Simulation summary

Q: What does HSE06-D3(BJ)//r2SCAN+rVV10 with a ωB97M-V cluster correction give for the reaction Sb(CH3)3(g) → Sb(CH3)2* + CH3* (dissociative adsorption) at two bonded surface atoms (bare Si and bare Si) on Si(110) surface with all other surface sites capped by H (1.25 nm² cell) (remark: not checked against measurements)?
A: The E_ads of the unreacted molecule (negative = bound) is -1.42 eV and the reaction energy with the separated reactants as the zero of energy, to the product is -2.75 eV.

Q: What does r2SCAN+rVV10 give for the reaction O-TaCl4* + SiH4 → O-TaHCl3* + SiH3Cl (ligand swap with a co-reactant; following O-H* + TaCl5 → O-TaCl4* + HCl; the grafted Ta is bonded to one O and one OH of the surface) on alpha-cristobalite SiO2 (101) surface, single silanol coverage 4.9 /nm² (1.63 nm² cell) (remark: not checked against measurements)?
A: The E_ads of the unreacted molecule (negative = bound) is -0.27 eV, the reaction energy ΔE, separated reactants → separated products is 0.65 eV, the reaction energy at the most stable site found, from separated reactants to separated products is 0.50 eV, the product-complex energy relative to the separated reactants (products adsorbed, not yet desorbed) is 0.29 eV and the ΔE_des of the gaseous product is 0.36 eV.

Q: What does HSE06-D3(BJ)//r2SCAN+rVV10 give for the reaction H(g) + Cl* → HCl(g) (abstraction by a radical) at a surface Ge atom on Cl-terminated Ge(111) (1.25 nm² cell) (remark: not checked against measurements)?
A: The E_ads of the unreacted molecule (negative = bound) is -0.02 eV, the reaction energy ΔE, separated reactants → separated products is -0.87 eV, the product-complex energy relative to the separated reactants (products adsorbed, not yet desorbed) is -1.05 eV and the ΔE_des of the gaseous product is 0.18 eV.

Q: What does RPBE//r2SCAN+rVV10 give for the etch step (*Si)2GeF2 + HF(g) → (*Si)GeF3 + *SiH (HF breaking the Ge-Si back bond; once the site has reacted with 1 HF) on Si0.5Ge0.5(100) 2×1 with a single H bonded to each dimer atom (at a site where one Ge atom starts bonded to F at 1.74, F at 1.76, Si at 2.39, Si at 2.39 Å, 1.22 nm² cell) (remark: not checked against measurements; one random arrangement of the alloy)?
A: The adsorption energy E_ads prior to reaction, with negative values for exothermic adsorption is -0.13 eV and the reaction energy with the separated reactants as the zero of energy is 0.10 eV.